When LaPr₄Ga (P4/mmm) is calculated with DFT (r2SCAN) (remark: 4f moments left out), the maximum local magnetic moment is 0.24 μ_B, the net magnetization is 0.00 T and the absolute value of the spin polarization at EF is 0.00 %.

We ran r2SCAN+rVV10 on ZnSnO2 (P42/m) and found that its shear modulus is 21 GPa and its Young's modulus E is 56 GPa.

We ran r2SCAN+U on the (011̄2) facet of Ba₂NiTeO₆ (R3̄m) and found that its VBM depth below vacuum is 4.53 eV.

When VN (P6₃/mmc) is calculated with DFT (r2SCAN), the maximum local magnetic moment is 0.90 μ_B, the net magnetization is 0.00 T, the absolute value of the spin polarization at EF is 0.00 % and the energy by which FM order is favored over the best competing order is -44 meV per magnetic atom.